Calculations on Ba2Ni2ClF7 [P21/m] with r2SCAN+U yield a one-dimensional r.m.s. amplitude of vibration of barium atoms at 298 K of 0.094 Å, a one-dimensional r.m.s. amplitude of vibration of nickel atoms at 298 K of 0.083 Å, a one-dimensional r.m.s. amplitude of vibration of chlorine atoms at 298 K of 0.106 Å and a one-dimensional r.m.s. amplitude of vibration of fluorine atoms at 298 K of 0.116 Å.

Calculations on ZnMnTeO6 [P-31c] with r2SCAN+U yield a one-dimensional r.m.s. amplitude of vibration of zinc atoms at 298 K of 0.085 Å, a one-dimensional r.m.s. amplitude of vibration of manganese atoms at 298 K of 0.059 Å, a one-dimensional r.m.s. amplitude of vibration of tellurium atoms at 298 K of 0.057 Å and a one-dimensional r.m.s. amplitude of vibration of oxygen atoms at 298 K of 0.073 Å.

With r2SCAN+U, we obtain for MnCrF4 [P21/c] a one-dimensional r.m.s. amplitude of vibration of manganese atoms at 298 K of 0.096 Å, a one-dimensional r.m.s. amplitude of vibration of chromium atoms at 298 K of 0.097 Å and a one-dimensional r.m.s. amplitude of vibration of fluorine atoms at 298 K of 0.128 Å.

Calculations on Mn5Fe [Cmmm] with r2SCAN yield a one-dimensional r.m.s. amplitude of vibration of manganese atoms at 298 K of 0.081 Å and a one-dimensional r.m.s. amplitude of vibration of iron atoms at 298 K of 0.075 Å.

With r2SCAN, we obtain for low-temperature Mn4Al11 a one-dimensional r.m.s. amplitude of vibration of manganese atoms at 298 K of 0.065 Å and a one-dimensional r.m.s. amplitude of vibration of aluminum atoms at 298 K of 0.084 Å.

With r2SCAN+U, we obtain for α-CaCr2O4 a one-dimensional r.m.s. amplitude of vibration of calcium atoms at 298 K of 0.076 Å, a one-dimensional r.m.s. amplitude of vibration of chromium atoms at 298 K of 0.057 Å and a one-dimensional r.m.s. amplitude of vibration of oxygen atoms at 298 K of 0.068 Å.

With r2SCAN, we obtain for leonardsenite (MgAlF5·2H2O) a one-dimensional r.m.s. amplitude of vibration of magnesium atoms at 298 K of 0.085 Å, a one-dimensional r.m.s. amplitude of vibration of aluminum atoms at 298 K of 0.071 Å, a one-dimensional r.m.s. amplitude of vibration of oxygen atoms at 298 K of 0.129 Å, a one-dimensional r.m.s. amplitude of vibration of hydrogen atoms at 298 K of 0.188 Å and a one-dimensional r.m.s. amplitude of vibration of fluorine atoms at 298 K of 0.100 Å.

Calculations on Sc5Sb4Te [I4/m] with r2SCAN+rVV10 yield a one-dimensional r.m.s. amplitude of vibration of scandium atoms at 298 K of 0.094 Å, a one-dimensional r.m.s. amplitude of vibration of antimony atoms at 298 K of 0.084 Å and a one-dimensional r.m.s. amplitude of vibration of tellurium atoms at 298 K of 0.086 Å.

With r2SCAN, we obtain for Ni3PdSi4 [P21/m] a one-dimensional r.m.s. amplitude of vibration of nickel atoms at 298 K of 0.071 Å, a one-dimensional r.m.s. amplitude of vibration of palladium atoms at 298 K of 0.068 Å and a one-dimensional r.m.s. amplitude of vibration of silicon atoms at 298 K of 0.073 Å.

Calculations on ZnO with r2SCAN yield a one-dimensional r.m.s. amplitude of vibration of zinc atoms at 298 K of 0.087 Å and a one-dimensional r.m.s. amplitude of vibration of oxygen atoms at 298 K of 0.084 Å.

With r2SCAN+U, we obtain for DyCoO3 [Pnma] a one-dimensional r.m.s. amplitude of vibration of dysprosium atoms at 298 K of 0.060 Å, a one-dimensional r.m.s. amplitude of vibration of cobalt atoms at 298 K of 0.050 Å and a one-dimensional r.m.s. amplitude of vibration of oxygen atoms at 298 K of 0.067 Å.

Calculations on Hf2N2Se [P-3m1] with r2SCAN yield a one-dimensional r.m.s. amplitude of vibration of hafnium atoms at 298 K of 0.056 Å, a one-dimensional r.m.s. amplitude of vibration of nitrogen atoms at 298 K of 0.065 Å and a one-dimensional r.m.s. amplitude of vibration of selenium atoms at 298 K of 0.072 Å.

Calculations on BaAs2P [C2/m] with r2SCAN+rVV10 yield a one-dimensional r.m.s. amplitude of vibration of barium atoms at 298 K of 0.110 Å, a one-dimensional r.m.s. amplitude of vibration of arsenic atoms at 298 K of 0.108 Å and a one-dimensional r.m.s. amplitude of vibration of phosphorus atoms at 298 K of 0.101 Å.

With r2SCAN, we obtain for CuZn(SO4)2 [P21/c] a one-dimensional r.m.s. amplitude of vibration of copper atoms at 298 K of 0.098 Å, a one-dimensional r.m.s. amplitude of vibration of zinc atoms at 298 K of 0.091 Å, a one-dimensional r.m.s. amplitude of vibration of sulfur atoms at 298 K of 0.075 Å and a one-dimensional r.m.s. amplitude of vibration of oxygen atoms at 298 K of 0.100 Å.

With r2SCAN, we obtain for Na5Y4Si4O16F [I-4] a one-dimensional r.m.s. amplitude of vibration of sodium atoms at 298 K of 0.126 Å, a one-dimensional r.m.s. amplitude of vibration of yttrium atoms at 298 K of 0.067 Å, a one-dimensional r.m.s. amplitude of vibration of silicon atoms at 298 K of 0.065 Å, a one-dimensional r.m.s. amplitude of vibration of oxygen atoms at 298 K of 0.090 Å and a one-dimensional r.m.s. amplitude of vibration of fluorine atoms at 298 K of 0.102 Å.

Calculations on AlSiTe [R-3m] with r2SCAN+rVV10 yield a one-dimensional r.m.s. amplitude of vibration of aluminum atoms at 298 K of 0.107 Å, a one-dimensional r.m.s. amplitude of vibration of silicon atoms at 298 K of 0.095 Å and a one-dimensional r.m.s. amplitude of vibration of tellurium atoms at 298 K of 0.105 Å.